DFT results

According to ωB97X-D3(BJ), gaseous AlCl2(NEtMe) (name: dichloro(ethylmethylamido)aluminium) has a distance between the central Al atom and a coordinating Cl atom of 2.084 Å, an Al–N interatomic distance of 1.750 Å, a Cl–Al–Cl interatomic angle of 119 deg, a smallest Cl–Al–N valence angle of 120 deg and a maximum Cl-Al-N angle of 121 deg. At the transition-state theory on HSE06-D3(BJ)//r²SCAN+rVV10 level, the reaction SiHCl3(g) → SiHCl2* + Cl* (dissociative adsorption; the two halves go to the two atoms of one dimer) at whichever two nearby dimer atoms give the lowest path (bare Ge and bare Ge) on clean germanium (001) 2×1 surface under an equibiaxial in-plane strain of −1.5% (2.48 nm² cell) (remark: r2SCAN+rVV10 missed its lab check on barriers) shows a decadic logarithm of the rate per available site in 1/s, from the gas phase over the barrier, at 1 Torr and 300 °C of 1.6, a decadic logarithm of the rate per available site in 1/s, from the gas phase over the barrier, at 1 Torr and 400 °C of 1.5, a decadic logarithm of the rate per available site in 1/s, from the gas phase over the barrier, at 1 Torr and 500 °C of 1.5, a log k (base 10, s⁻¹) referenced to the adsorbed state, T = 300 °C of 8.5, a log k (base 10, s⁻¹) referenced to the adsorbed state, T = 400 °C of 8.9 and a log k (base 10, s⁻¹) referenced to the adsorbed state, T = 500 °C of 9.3. At the RPBE on PBEsol geometries level, interstitial Cl at the 1/2⟨111⟩ 71° mixed dislocation in Mo in Im-3m (Burgers vector 1/2⟨111⟩, line along ⟨111⟩, glide plane (110), one defect per 8.1 Å of line) (remark: the same calculation in r2SCAN missed its lab check in other metals) shows a defect–dislocation binding energy, positive for attraction of 4.61 eV. According to optB88-vdW//rev-vdW-DF2, Si(CH3)3(OC(CH3)(CHC(CH3)(O))) adsorbed on Ru(0001) (remark: the same calculation in rev-vdW-DF2 missed its lab check on binding energies) has a ΔG of adsorption at 200 °C and a pressure of 10 Pa, harmonic adsorbate model of -0.95 eV, a ΔG of adsorption at 300 °C and a pressure of 10 Pa, harmonic adsorbate model of -0.61 eV and a ΔG of adsorption at 400 °C and a pressure of 10 Pa, harmonic adsorbate model of -0.27 eV. According to rev-vdW-DF2, CHCHC* dissociation to CCHC* + H* at the (0001) surface of cobalt (remark: this method missed its lab check) has an E$_{TS}$ − E$_{IS}$, with the adsorbed reactant as initial state of 0.62 eV. According to ωB97M-V//ωB97X-D3(BJ), the gas-phase reaction NH3 + Si(OH)3(Si(OH)3) → SiH(OH)3 + Si(OH)3(NH2) (second reactant: a molecular model of an oxygen vacancy, which is an Si-Si bond; surface modeled: silica) (remark: not checked against measurements) has a heat of reaction ΔH at 298 K of -95.9 kJ mol⁻¹, a Gibbs free energy change for the reaction at 100 °C and 1 bar of -109.6 kJ mol⁻¹, a Gibbs free energy change for the reaction at 200 °C and 1 bar of -114.1 kJ mol⁻¹, a Gibbs free energy change for the reaction at 300 °C and 1 bar of -118.6 kJ mol⁻¹ and a Gibbs free energy change for the reaction at 400 °C and 1 bar of -123.3 kJ mol⁻¹. According to PBEsol ΔSCF on r²SCAN geometries, an O atom (bonded to 2 Si at 1.64 to 1.66 Å with an angle of 134°; 5.3 Å into the amorphous SiO2 from the electrode's outer plane) in a stack of TaN(001)/a-SiO$_{2}$/TaN(001) MIM structure with 4.0 added oxygen atoms per nm² (remark: atoms' shifts narrowly missed their lab check; one small model of the interface; the oxide's binding energies are probably too high) has an O 1s core-electron binding energy (CEBE) from the Fermi level, with one-line calibration to experiment of 532.46 eV. At the DFT-PBEsol level, the band of the bend of SiH bonded to three Si (4 modes per cell) at the reacting site before the step GeH3* → GeH* + H2(g) (at two bonded surface atoms (Si-GeH3 and Si-H)) on Si(110) covered with hydrogen except at the reacting site (1.3 nm² cell) (remark: not checked against measurements; rough, from few k-points) shows an infrared band strength per cell, summed over the two in-plane axes of 1000 km/mol. At the r²SCAN-D4//ωB97X-D3(BJ) level, gaseous AlFBr (name: bromofluoroaluminium) shows an IP_ad of 8.17 eV. According to PBEsol on HSE06 geometries, the (Vac$_\text{Ga}$–Vac$_\text{O}$) defect complex in monoclinic Ga$_{2}$O$_{3}$ (charge 0, spin 1/2, on the Ga site with 4 O at a mean 1.84 Å and the O site with 3 Ga at a mean 1.91 Å, about Cs symmetry, nucleus: O with 2 Ga at 1.96 to 1.98 Å, with the most spin) has an isotropic hyperfine interaction with the oxygen-17 nucleus of -27.1 MHz, an axial component of the ¹⁷O hyperfine tensor, (A∥ − A$_{iso}$)/2 of -107 MHz, a quadrupolar coupling constant χ of oxygen-17 of -10.3 MHz and a site spin magnetisation (Voronoi-cell integration) of 0.743 electrons. At the DFT-HSE06 level, I$_\text{Te}$ in trigonal Te (remark: an unsure finite-size correction; spin-orbit coupling matters here, and is left out; a less sure level; this method missed its lab check) shows a (1+/0) defect level above the top of the valence band of 0.63 eV and a (1+/0) defect level below the bottom of the conduction band of 0.09 eV. According to DFT-HSE06, Al$_\text{i}$ in corundum (Al$_{2}$O$_{3}$) (charge 0, spin 1/2, about C3 symmetry, nucleus: O with 4 Al at 1.81 to 2.02 Å, 1.81 Å from the atom with the most spin, mean of 3 alike) (remark: the state is in doubt) has an isotropic hyperfine interaction with the oxygen-17 nucleus of -79.8 MHz, an axial component of the ¹⁷O hyperfine tensor, (A∥ − A$_{iso}$)/2 of -7.95 MHz, a site spin magnetisation (Voronoi-cell integration) of 0.060 electrons, a PAW-sphere s spin population of the atom of 0.008 electrons and a N$_{p}$↑ − N$_{p}$↓ in the atom's PAW sphere of 0.034 electrons. At the DFT-r2SCAN level, heavily doped SiGe (F-43m) with 0.926% substitution of Si by Bi ([Bi] = 2.2×10²⁰ cm⁻³) (ordered alloy, periodic array of neutral dopants, at the undoped r2SCAN lattice, no spin-orbit coupling) (remark: not checked against measurements) shows a free-electron density normalized to the dopant density (n/N$_{dop}$) of 1. At the PBEsol on HSE06 geometries level, Vac$_\text{O}$ in monoclinic ZrO$_{2}$ (charge -1, spin 1/2, on the O site with 4 Zr at a mean 2.21 Å, about C1 symmetry, nucleus: Zr with 6 O at 2.10 to 2.29 Å, with the most spin) (remark: hardly checked against measurements for such a metal; much of the isotropic part may be the PAW potential's error; the isotropic part is numerically unsure by about 3 MHz; the orbital term is left out, and may be large; the isotropic part lacks core polarization) shows a ⁹¹Zr isotropic hyperfine coupling constant of 24.8 MHz. According to DFT-r2SCAN, wurtzite ZnO with Mg on 25% of the cation sites, with the dopants confined to every second basal plane (stress-free, Zn36Mg12O48 cell, single domain) (remark: the same calculation in r2SCAN+rVV10 missed its lab check) has a d33 piezoelectric coefficient of 13.1 pm/V, a d31 piezoelectric coefficient of -6.1 pm/V, a d15 piezoelectric coefficient of -11.3 pm/V and a thin-film piezoelectric coefficient d33,f along c, substrate-clamped of 6.67 pm/V. According to LDA on r²SCAN+rVV10 geometries, the Er_Li point defect in R3c LiNbO$_{3}$, located at the 180° domain wall with wall plane (11-20) (the Y wall, charge +2, defect at (0.25, 0.25, 0.25) of the non-polar parent's rhombohedral cell, one defect per 82 Å² of wall) (remark: not checked against measurements; uncorrected for its images' field, which can attract the wall) has an easier-direction activation barrier for a domain-wall step across the defect of 0.086 eV, a barrier to the wall stepping through the defect in the less favourable direction of 0.124 eV, an overall DW propagation barrier across the defect site (easier direction) of 0.198 eV and a highest overall energy barrier for domain-wall motion past the defect in the harder direction of 0.202 eV. At the DFT-r2SCAN level, Vac$_\text{In}$ in indium gallium zinc oxide InGaZnO$_{4}$ in P2/m (with its cations ordered, on the In site with 6 O neighbours at a mean 2.19 Å, net spin 2 μB at charge -1 and 1 μB at charge -2) (remark: one charge is never the lowest (negative U); such energies were too low in their lab check) shows a vertical emission energy for radiative electron capture at charge state -1 of 0.97 eV and a vertical optical transition energy for hole ionization at q = -1 of 0.82 eV. At the r²SCAN+rVV10//rev-vdW-DF2 level, HCHO adsorbed on Si-terminated IrSi(011) (axes b < a < c) (remark: the same calculation in rev-vdW-DF2 missed its lab check on binding energies) shows a ΔG of adsorption at 200 °C and a pressure of 10 Pa, harmonic adsorbate model of -0.83 eV, a ΔG of adsorption at 300 °C and a pressure of 10 Pa, harmonic adsorbate model of -0.57 eV and a ΔG of adsorption at 400 °C and a pressure of 10 Pa, harmonic adsorbate model of -0.31 eV. At the scalar-relativistic ωB97M-V level, the Zr + La system (two neutral atoms in free space) (lowest electronic state found, relative to the separate atoms) (remark: not checked against measurements) shows an interatomic potential at 1.4 Å of 50.47 eV, an interatomic potential at 1.5 Å of 32.31 eV, an interatomic potential at 1.6 Å of 20.21 eV, an interatomic potential at 1.8 Å of 6.294 eV, an interatomic potential at 2 Å of 0.368 eV and an interatomic potential at 2.2 Å of -1.821 eV. According to DFT-r2SCAN, Li$_\text{i}$ in molybdenum silicide MoSi$_{2}$ in I4/mmm (remark: not checked against measurements; may not be converged with the cell's size) has a dissolution energy of Li, referenced to bulk Li of 3.39 eV. According to HSE06 on r²SCAN+rVV10 geometries, substitutional gallium at the Zr site in the 180° polarization domain wall lying on (010) in Pca2_1 ZrO$_{2}$ (with the tetragonal pattern reversed and the polar layers in register, which is locally Pbca, charge -1, defect at (0, 0, 0) of the non-polar parent's cell, one defect per 54 Å² of wall, wall moving with oxygen crossing the cation plane) (remark: not checked against measurements; uncorrected for its images' field, which can attract the wall) has an easier-direction activation barrier for a domain-wall step across the defect of 0.701 eV, a barrier to the wall stepping through the defect in the less favourable direction of 0.920 eV, an overall DW propagation barrier across the defect site (easier direction) of 1.004 eV and a highest overall energy barrier for domain-wall motion past the defect in the harder direction of 1.008 eV. At the transition-state theory on rev-vdW-DF2//r²SCAN+rVV10 level, the reaction O-H* + Ru(cymene)(chd) → O-Ru(cymene)(chd·H)* (Ru(cymene)(chd) = (1,3-cyclohexadiene)(p-cymene)ruthenium) on amorphous SiO$_{2}$ with 4.1×10¹⁴ OH/cm² (1.45 nm² cell, gas at 10 Pa) (remark: this method missed its lab check on sticking probabilities; a lower path may exist; one patch of a glass that a learned potential made; the saddle may be that of another motion; the slab has a lower form) shows an Arrhenius parameter E$_{a}$ for the rate constant from the adsorbed state at 250 °C of 0.67 eV, a log10[k(250 °C)/s⁻¹] for the adsorbed precursor state reacting of 5.6, a common logarithm of the rate coefficient for the reverse process (per second) at 250 °C of 8.0 and a log10 of the gross forward rate per site in s⁻¹ at 250 °C, not corrected for the reverse reaction of 0.3. At the r²SCAN+rVV10 level, a free-standing (110) film of 8 cation layers cut from zinc blende (F-43m) AlN (indexed on a 4.4 × 4.4 × 4.4 Å cell, bare) (remark: not checked against measurements; the k-mesh can miss a band edge) shows an E$_{vac}$ − E$_{VBM}$ averaged over both surfaces of 5.87 eV, an electron affinity averaged over both surfaces of 2.67 eV and a theoretical band gap E$_{g}$ (counting any surface states) of 3.20 eV. According to rev-vdW-DF2, the reaction SiI* → I* + Si* on Si-terminated C49-TiSi2(021) (axes a < c < b) (remark: this method missed its lab check; the barrier may be too low, as DFT didn't follow the whole path) has an E$_{TS}$ − E$_{IS}$, with the adsorbed reactant as initial state of 0.41 eV. According to PBE0-D3(BJ)//ωB97X-D3(BJ), gaseous Zr(SH)3 (name: tris(sulfanyl)zirconium) (remark: not checked against measurements) has a first vertical ionization energy of 7.33 eV, an IP_ad of 6.96 eV, a vertical electron affinity (VEA) of 1.07 eV, an AEA (anion rearranges) of 3.21 eV and an E(neutral) − E(anion) at the rearranged anion geometry of 4.54 eV. According to PBEsol on rescaled r²SCAN geometries, an isolated 1.89 nm thick (111) slab of intermetallic Al$_{3}$Sc in Pm-3m (8 atomic layers, with 3.5 F atoms/nm² adsorbed in an ordered layer on the top face, 300 K, current along [1-21]) (remark: not checked against measurements) has a ballistic conductance divided by width (G$_{b}$/W) of 7.83 G₀/nm, a Sharvin conductance per unit cross section G$_{Sh}$/A of 0.322 ×10¹⁵ S/m², a ratio of ballistic conductance per cross-sectional area to that of the bulk of 0.569, a σ/σ$_{bulk}$ in the constant relaxation time approximation with τ = τ$_{bulk}$ of 0.302 and a ballistic conductance normalized to the clean-film value in the same crystallographic direction of 0.869. According to r²SCAN+rVV10, Si$_{2}$Cl$_{6}$ on F-terminated wurtzite ZnO(10-10), 11.9 F per nm² (coverage 0.75 per nm², intact) (remark: the surface is metastable, as it has a lower form; at best metastable, as a reacted form is lower in r2SCAN+rVV10) has a total Bader charge summed over the adsorbate atoms, net of nuclear charge of 0.05 e and an adsorbate-induced shift of the vacuum level of -0.07 eV. According to a collision-limit estimate on CCSD(T)//PBE0-D3(BJ), the gas-phase reaction SCl → S + Cl (remark: not checked against measurements) has an upper-limit estimate of log10(k$_{∞}$ / s⁻¹) at T = 200 °C of -14.5, an upper-limit estimate of log10(k$_{∞}$ / s⁻¹) at T = 300 °C of -9.3 and an upper-limit estimate of log10(k$_{∞}$ / s⁻¹) at T = 400 °C of -5.7. At the B2GP-PLYP-D3(BJ)//ωB97X-D3(BJ) level, the gas-phase ion-pair formation e⁻ + Ru(allyl)Br → RuBr⁻ + allyl⁺ + e⁻ (remark: not checked against measurements) shows an E$_{th}$ (thermochemical, 0 K) of 9.79 eV. At the r²SCAN+rVV10 level, a free-standing (100) film of 2 cation layers cut from polar orthorhombic (Pca21) Hf0.5Zr0.5O2 (polar axis c, Hf and Zr in alternate planes, in-plane lattice relaxed, with areas as cut, bare, faces named by its polarization as cut) (remark: not checked against measurements) shows an energy of the parent bulk crystal relative to the bulk monoclinic (P21/c) phase of 38.7 meV per cation. According to transition-state theory on RPBE with r²SCAN+rVV10's prefactor, a single Ge adatom on the Ir(111) surface (remark: the same calculation in r2SCAN+rVV10 missed its lab check on barriers; only a scale, as the barrier is under 3 kT) has a single-path hopping rate in the most favorable direction at 400 °C of 1.4e+11 s⁻¹. According to B2GP-PLYP-D3(BJ)//ωB97X-D3(BJ), gaseous GaEt3 (name: triethylgallium (TEGa)) (remark: not checked against measurements; the ion is at best metastable) has an AEA of -0.08 eV and a vertical photodetachment energy of the anion of 0.67 eV.